Computed values

According to r2SCAN meta-GGA, Mn3Co9O16 (P-4m2) has a theoretical E_CBM − E_VBM over the mesh k-points only (may exceed the true Eg, taken as 0 if below 0.1 eV) of 1.00 eV.
According to PBE+U, Dy6Eu4Si17 (Imm2) (remark: 4f levels left out) has a theoretical E_CBM − E_VBM over the mesh k-points only (may exceed the true Eg, taken as 0 if below 0.1 eV) of 0.00 eV.
According to PBE+U, EuMnS₂ (No. 62) has a theoretical E_CBM − E_VBM over the mesh k-points only (may exceed the true Eg, taken as 0 if below 0.1 eV) of 1.16 eV.
According to PBE+U, Rb₂NiAs₂O₇ (No. 18) has a theoretical E_CBM − E_VBM over the mesh k-points only (may exceed the true Eg, taken as 0 if below 0.1 eV) of 2.96 eV.
According to DFT (PBE), Zr₅CoGa₃ (No. 193) has a theoretical E_CBM − E_VBM over the mesh k-points only (may exceed the true Eg, taken as 0 if below 0.1 eV) of 0.00 eV.
According to PBE+U, GdNi₉Si₄ (No. 140) has a theoretical E_CBM − E_VBM over the mesh k-points only (may exceed the true Eg, taken as 0 if below 0.1 eV) of 0.00 eV.
At the PBE+U level, Rb₂MnSn₂O₆ (No. 20) shows a theoretical E_CBM − E_VBM over the mesh k-points only (may exceed the true Eg, taken as 0 if below 0.1 eV) of 1.07 eV.
At the PBE+U level, CsRbCr2F8 (Pmmn) shows a theoretical E_CBM − E_VBM over the mesh k-points only (may exceed the true Eg, taken as 0 if below 0.1 eV) of 3.32 eV.
At the r2SCAN meta-GGA level, Mg7Mn5O12 (P3m1) shows a theoretical E_CBM − E_VBM over the mesh k-points only (may exceed the true Eg, taken as 0 if below 0.1 eV) of 2.08 eV.
According to PBE+U, EuCo₄Ni₆Si₂ (No. 129) has a theoretical E_CBM − E_VBM over the mesh k-points only (may exceed the true Eg, taken as 0 if below 0.1 eV) of 0.00 eV.
According to PBE+U, CaFe₂F₈ (No. 97) has a theoretical E_CBM − E_VBM over the mesh k-points only (may exceed the true Eg, taken as 0 if below 0.1 eV) of 2.89 eV.
According to DFT (PBE), NbNi9Al2 (P4/mmm) has a theoretical E_CBM − E_VBM over the mesh k-points only (may exceed the true Eg, taken as 0 if below 0.1 eV) of 0.00 eV.
According to PBE+U, Y₃PbVO₈ (No. 63) has a theoretical E_CBM − E_VBM over the mesh k-points only (may exceed the true Eg, taken as 0 if below 0.1 eV) of 2.42 eV.
According to PBE+U, Ba₂CaV₃O₉ (No. 12) has a theoretical E_CBM − E_VBM over the mesh k-points only (may exceed the true Eg, taken as 0 if below 0.1 eV) of 1.19 eV.
At the DFT (PBE) level, Lu2Ni3Ge5 (Ibam) shows a theoretical E_CBM − E_VBM over the mesh k-points only (may exceed the true Eg, taken as 0 if below 0.1 eV) of 0.00 eV.
At the r2SCAN meta-GGA level, TiFeRuO₅ (No. 2) shows a theoretical E_CBM − E_VBM over the mesh k-points only (may exceed the true Eg, taken as 0 if below 0.1 eV) of 0.00 eV.